At the r²SCAN50 level, a neutral Ga vacancy defect (Vac_Ga) in ordered In₀.₂₅Ga₀.₅Al₀.₂₅Sb (P4̄m2, tetragonal) (32 atoms per supercell) (remark: doubtful) shows a net spin moment of the cell of 0.250 μB and a largest spin moment on one atom of 0.060 μB.
At the PBEsol level, a P atom occupying a S lattice site (P_S) in ordered Mg₀.₂₅Cd₀.₅Hg₀.₂₅S (I4̄2m, tetragonal) (sublattice concentration 1/16) (remark: doubtful) shows a net spin moment of the cell of 0.333 μB and a largest spin moment on one atom of 0.098 μB.
At the r2SCAN level, a neutral H vacancy defect (Vac_H) (site 1 of 4) in Cs₂NH₅ (Cm, monoclinic) (32 atoms per supercell) shows a net spin moment of the cell of 1 μB and a largest spin moment on one atom of 0.035 μB.
According to r²SCAN+rVV10, a neutral Sb vacancy in NiSbO2 (C2221) (32-atom cell) has a net spin moment of the cell of 11 μB and a largest spin moment on one atom of 1.523 μB.
At the r2SCAN level, a neutral Ge vacancy in a sheet of GeS (32-atom cell) shows a net spin moment of the cell of 2 μB and a largest spin moment on one atom of 0.217 μB.
At the PBEsol level, a neutral interstitial He atom (Heᵢ) in MnZrO₃ (R3c, rhombohedral) (40 atoms per supercell) shows a net spin moment of the cell of 0.000 μB and a largest spin moment on one atom of 4.282 μB.
At the r2SCAN level, H substituting for O (site 1 of 6) in Y4Zr3O12 (P-1) (1 in 24) shows a net spin moment of the cell of 1 μB and a largest spin moment on one atom of 0.194 μB.
According to PBEsol, a Re atom occupying a Mg lattice site (Re_Mg) in MgO₂ (Pa3̄, cubic) (sublattice concentration 1/8) has a net spin moment of the cell of 1.048 μB and a largest spin moment on one atom of 0.510 μB.
At the PBEsol level, a neutral I vacancy defect (Vac_I) (next to 3 In, 1 Rb and 2 Tl) in RbTlIn₂I₄ (P2/m, monoclinic) (32 atoms per supercell) (remark: doubtful: the moment doesn't fit the electron count, so bands are partly filled on this k-mesh) shows a net spin moment of the cell of 0.676 μB and a largest spin moment on one atom of 0.100 μB.
According to r2SCAN, Lu substituting for Hf in tetragonal SrHfO3 (I4/mcm) (1 in 6) has a net spin moment of the cell of 0.981 μB and a largest spin moment on one atom of 0.200 μB.
At the PBEsol level, a Se atom occupying a Br lattice site (Se_Br) (1-fold site) in Rb₂TeBr₆ (I4/m, tetragonal) (sublattice concentration 1/24) (remark: doubtful: the moment doesn't fit the electron count, so bands are partly filled on this k-mesh) shows a net spin moment of the cell of 0.764 μB and a largest spin moment on one atom of 0.118 μB.
At the PBEsol level, a Mo atom occupying a Si lattice site (Mo_Si) in thortveitite-type Y₂Si₂O₇ (sublattice concentration 1/6) shows a net spin moment of the cell of 2 μB and a largest spin moment on one atom of 1.003 μB.
According to PBEsol, Li substituting for Si in thortveitite (Sc2Si2O7) (C2/m) (1 in 6) has a net spin moment of the cell of 3.001 μB and a largest spin moment on one atom of 0.568 μB.
According to r²SCAN+D4, an Ag atom occupying a Cd lattice site (Ag_Cd) in ordered Cs₀.₅K₀.₅CdSb (P3̄m1, trigonal) (sublattice concentration 1/8) (remark: doubtful: the moment doesn't fit the electron count, so bands are partly filled on this k-mesh) has a net spin moment of the cell of 0.555 μB and a largest spin moment on one atom of 0.045 μB.
According to r²SCAN+rVV10, a Sn atom occupying a Fe lattice site (Sn_Fe) in ε-FeSi (P2₁3, cubic) (sublattice concentration 1/16) (remark: doubtful: the cell isn't fully relaxed) has a net spin moment of the cell of 10.53 μB and a largest spin moment on one atom of 1.582 μB.
According to PBEsol, Au substituting for Ga in chalcopyrite CuGaS2 (I-42d) (1 in 8) (remark: doubtful) has a net spin moment of the cell of 0.478 μB and a largest spin moment on one atom of 0.038 μB.
According to MN12-SX, a neutral W interstitial in W3MoS7Se (Pm) (24-atom cell) (remark: doubtful) has a net spin moment of the cell of 0.000 μB and a largest spin moment on one atom of 0.000 μB.
At the r2SCAN level, Co substituting for Ge in Fe3Ge (Pm-3m) (1 in 8) (remark: doubtful) shows a net spin moment of the cell of 63.52 μB.
At the PBEsol level, a neutral Ga vacancy (site 2 of 3) in Ga3Al3PAs5 (P1) (24-atom cell) (remark: doubtful) shows a net spin moment of the cell of 0.217 μB and a largest spin moment on one atom of 0.056 μB.
At the HSE12 level, a Se atom occupying a Ga lattice site (Se_Ga) in GaP (3.7% Se doping) (remark: doubtful) shows a net spin moment of the cell of 1 μB.
According to PBEsol, a neutral Hf vacancy in MnHfF6 (Fm-3m) (32-atom cell) has a net spin moment of the cell of 16 μB and a largest spin moment on one atom of 4.148 μB.
At the rMS-RPBEl level, W₄SiSe₇ (Cm, monoclinic) (large pair separation) (remark: doubtful: the moment doesn't fit the electron count, so bands are partly filled on this k-mesh) shows a net spin moment of the cell of 1.34 μB and a largest spin moment on one atom of 0.156 μB.
At the r2SCAN level, an Al atom occupying a Ge lattice site (Al_Ge) in MgLa₂GeO₆ (R3̄, rhombohedral) (sublattice concentration 1/4) shows a net spin moment of the cell of 1 μB and a largest spin moment on one atom of 0.066 μB.
At the OFR2 level, Nb substituting for Hf (site 2 of 4) in Hf4S5Se3 (P3m1) (1 in 12) (remark: doubtful: the moment doesn't fit the electron count, so bands are partly filled on this k-mesh) shows a net spin moment of the cell of 0.630 μB and a largest spin moment on one atom of 0.392 μB.
According to WC, a Zn atom occupying an Al lattice site (Zn_Al) (6-fold site) in MgGaAlO₄ (Cm, monoclinic) (sublattice concentration 1/8) has a net spin moment of the cell of 1 μB and a largest spin moment on one atom of 0.237 μB.
At the sX-LDA level, a Pb atom occupying a Bi lattice site (Pb_Bi) in Bi₂O₂S (C2/c, monoclinic) (sublattice concentration 1/16) (remark: doubtful) shows a net spin moment of the cell of 1 μB.
At the r²SCAN+rVV10 level, a Cd atom occupying an Al lattice site (Cd_Al) in K₃AlO₃ (C2/m, monoclinic) (sublattice concentration 1/4) shows a net spin moment of the cell of 1 μB and a largest spin moment on one atom of 0.390 μB.
At the AM05 level, a neutral As vacancy defect (Vac_As) (next to 4 Ga) in ordered In₀.₂₅Ga₀.₇₅P₀.₅As₀.₅ (Pmm2, orthorhombic) (32 atoms per supercell) (remark: doubtful) shows a net spin moment of the cell of 0.409 μB and a largest spin moment on one atom of 0.091 μB.
At the r2SCAN level, a neutral As vacancy defect (Vac_As) (site 1 of 3) in Ga₃NAs₂ (Pmm2, orthorhombic) (24 atoms per supercell) (remark: doubtful) shows a net spin moment of the cell of 0.331 μB and a largest spin moment on one atom of 0.038 μB.
At the PBEsol level, a Bi atom occupying a Sn lattice site (Bi_Sn) in Na₂CoSnO₄ (P2/m, monoclinic) (sublattice concentration 1/4) shows a net spin moment of the cell of 13 μB and a largest spin moment on one atom of 2.616 μB.
According to SCAN+rVV10, Mg8PSe7 (Imma) (middle pair) has a net spin moment of the cell of 2 μB and a largest spin moment on one atom of 0.326 μB.
According to PBEsol, an Ag atom occupying a Rh lattice site (Ag_Rh) in Rh₂Pd₁₃ (P1̄, triclinic) (sublattice concentration 1/4) (remark: doubtful) has a net spin moment of the cell of 0.000 μB and a largest spin moment on one atom of 0.000 μB.